Simulation summary

PBEsol gives a Cd substitutional on In (6-fold site) in Ba2In2O5 (barium indium oxide) (#25) (doped with 25% cadmium) (remark: doubtful) a net spin magnetisation per cell of 0.374 μB and a highest spin moment of any atom of 0.075 μB.
MS-B86bl gives the (110) surface of Ba2Al (C2/m) (8.8 Å film) (remark: doubtful: a label or description may not fit the structure that was computed) a workfunction of 2.1 eV.
PBEsol predicts that a (010) slab of Ca3YZr2N6 (~10 Å thick ({11-20} of the parent hexagonal lattice)) has a density of states within about 0.2 eV of the Fermi energy of 0.641 states/eV per atom.
r2SCAN+rVV10 predicts that Ge substituting for Bi in a sheet of SiBiTe3 (1 in 6) has a workfunction of 5.3 eV.
WC gives a (10-10) film of Mo2Zn (about 12 Å thick ({211} on the underlying cubic axes)) a density of states within about 0.2 eV of the Fermi energy of 0.755 states/eV per atom.
PBEsol predicts that NiCu2Zn3 (#123) has a calculated band gap of 0.0 eV.
PBEsol+DMFT gives Cr2Fe4AlGa (#115) a highest long-lived on-site d-electron moment in the paramagnetic (PM) phase of 2.236 μB and a largest instantaneous d-shell magnetic moment of 2.705 μB.
r2SCAN+SOC predicts that CuTiGe(010) surface (#62) (thickness t = 7.6 Å) has a workfunction of 4.4 eV.
HSE06 gives the (100) surface of VCr2Mn (I4/mmm) (8.0 Å film) a workfunction of 4.9 eV.
WC predicts that a neutral Cd-on-Zn antisite (site 3 of 5) in CdZn5SeTe5 (Cm) (36-atom cell, from the pure elements) (remark: doubtful: it includes the strain energy of another functional's geometry) has a formation energy of 0.2 eV.
rVV10 gives a P substitutional on As (3-fold site) in As4Se3 (tetraarsenic triselenide) (#166) (site fraction 1/28) a ΔE_sub of 0.2 eV.
revPBE0 predicts that a Hg substitutional on Zn in ZnBF5 (#15) (site fraction 1/4) has a calculated largest eigenvalue gap in the neighborhood of the Fermi level of 7.093 eV and a calculated electronic gap between occupied and empty levels of 7.093 eV.